| compound | space group | method | real part of the relative permittivity at 633 nm | optical dielectric constant (imaginary part, 633 nm) |
|---|---|---|---|---|
| Sn2AgRhBa | I-4m2 | r²SCAN | 0.47 | 9.0 |
| SrNi3Zn2 | P6/mmm | r²SCAN | -8.4 | 13 |
| Ag4ScY | P4/mmm | r²SCAN | 1.7 | 18 |
| PtPdNb | Cmcm | r²SCAN | 5.3 | 21 |
| InAu12Cu3 | P4/mmm | r²SCAN | -11 | 4.5 |
| GaAg4Mg3 | Immm | r²SCAN | -20 | 17 |
| Mg6PdPt | R-3m | r²SCAN | -2.1 | 8.0 |
| ordered Mg0.2Zn0.8Pd | P4/mmm | r²SCAN | -7.1 | 10 |
| Ag4Pd | C2/m | r²SCAN | -8.0 | 8.0 |
| Sr3Cu4Zn4 | Immm | r²SCAN | -13 | 10 |
| Sc5AgGa2 | I4/mcm | r²SCAN | -5.6 | 10 |
| CoNdGe | P4/nmm | r²SCAN | 4.3 | 14 |
| PtCo4Fe3 | P4/mmm | r²SCAN | -5.5 | 22 |
| Ni3CaP2 | C2/m | r²SCAN | -1.9 | 16 |
| InCuNb2 | P4/mmm | r²SCAN | 0.83 | 18 |
| Au2PtSb6 | P-31m | r2SCAN+rVV10 | -9.2 | 32 |
| NaFr2I | P4/mmm | r2SCAN+rVV10 | -2.9 | 2.3 |
| InAu2Ag3 | C2/c | r²SCAN | -12 | 9.1 |
| La3Ge4 | Cmcm | r²SCAN | 6.1 | 23 |
| hexagonal copper(II) sulphide | - | r²SCAN | 4.5 | 1.5 |
| Al2Au2MgBa | P-3m1 | r²SCAN | -2.0 | 15 |
| ThSbSe | P4/nmm | r2SCAN+rVV10 | 4.2 | 5.7 |
| CaY2Au2 | P4/mbm | r²SCAN | -9.2 | 12 |
| BaIn4 | C2/m | r²SCAN | -3.4 | 25 |